Simulation summary

Q: What does r²SCAN give for As on Se's site at the Zn core of the 30° Shockley partial in ZnSe (F-43m) (Burgers vector 1/6⟨112⟩, line along ⟨110⟩, glide plane (111), core structure: glide set, unreconstructed, one defect per 16.0 Å of line) (remark: this method missed its lab check in Si; includes the potential of a charged line, which depends on the cell)?
A: The binding energy to the dislocation (positive if they attract, charge -1) is 0.68 eV.

Task: estimate the r²SCAN result for N_Te substitutional defect at a 30° Shockley partial with Te core in CdTe (F-43m, cubic) (Burgers vector 1/6⟨112⟩, line direction ⟨110⟩, glide plane (111), lowest-energy core found, one defect per 18.5 Å of line) (remark: this method missed its lab check in Si; includes the potential of a charged line, which depends on the cell).
Answer: binding energy to the dislocation (positive if they attract, Fermi level 57% of the way up the gap, charge +1 at the core and -1 in the bulk) 0.21 eV and binding energy to the dislocation (positive if they attract, charge -1) -0.11 eV

Task: estimate the r2SCAN on PBEsol geometries result for Fe_Zr at the prismatic ⟨a⟩ edge dislocation in Zr (P6_3/mmc, hexagonal) (Burgers vector b = 1/3⟨11-20⟩, dislocation line ∥ [0001], glide plane (1-100), defect spacing along the line 10.2 Å) (remark: this method missed its lab check in other metals).
Answer: binding energy to the dislocation (positive if they attract) 0.82 eV

Q: What does HSE06 on r2SCAN geometries give for N_As substitutional defect at a 90° Shockley partial with As core in AsB (F-43m, cubic) (Burgers vector 1/6⟨112⟩, line along ⟨110⟩, glide plane (111), core structure: glide set, with the double-period reconstruction, one defect per 13.5 Å of line) (remark: the same calculation in r2SCAN missed its lab check in Si; includes the potential of a charged line, which depends on the cell)?
A: The binding energy to the dislocation (positive if they attract, Fermi level 0.13 eV above the valence band) is 1.21 eV and the binding energy to the dislocation (positive if they attract, Fermi level 0.89 eV above the valence band) is 2.73 eV.

Q: What does r²SCAN give for He interstitial at the 90° Shockley partial dislocation in Si (Fd-3m, cubic) (Burgers vector 1/6⟨112⟩, line along ⟨110⟩, glide plane (111), core structure: glide set, with the single-period reconstruction, one defect per 15.4 Å of line) (remark: this method missed its lab check; the clean core has a lower form, which was corrected for)?
A: The binding energy to the dislocation (positive if they attract, Fermi level 0.08 eV above the valence band) is 0.39 eV and the binding energy to the dislocation (positive if they attract, Fermi level 0.59 eV above the valence band) is 0.39 eV.

Q: What does HSE06 on r2SCAN geometries give for Te on Sb's site at the Sb core of the 30° Shockley partial in AlSb (F-43m) (Burgers vector 1/6⟨112⟩, line along ⟨110⟩, glide plane (111), core structure: glide set, with its core atoms paired along the line, one defect per 17.5 Å of line) (remark: the same calculation in r2SCAN missed its lab check in Si; the core shifts or is rebuilt, so it depends on the defects' spacing; includes the potential of a charged line, which depends on the cell)?
A: The binding energy to the dislocation (positive if they attract, Fermi level at mid-gap, charge -1 at the core and +1 in the bulk) is 0.84 eV and the binding energy to the dislocation (positive if they attract, charge +1) is -0.04 eV.

Task: estimate the HSE06 on r2SCAN geometries result for Na interstitial at the C-core 90° basal Shockley partial dislocation in CSi (P6_3mc, hexagonal) (4H polytype, Burgers vector 1/3⟨1-100⟩, line along ⟨11-20⟩, glide plane (0001), core structure: glide set, with the single-period reconstruction, one defect per 12.3 Å of line) (remark: the same calculation in r2SCAN missed its lab check in Si; the clean core has a lower form, which was corrected for).
Answer: binding energy to the dislocation (positive if they attract, charge +1) 2.11 eV

Task: estimate the r²SCAN result for Si substituting for P at the In core of a 30° Shockley partial in InP (F-43m, cubic) (Burgers vector 1/6⟨112⟩, line along ⟨110⟩, glide plane (111), core structure: glide set, with its core atoms paired along the line, one defect per 16.7 Å of line) (remark: this method missed its lab check in Si).
Answer: binding energy to the dislocation (positive if they attract, charge 0) 0.75 eV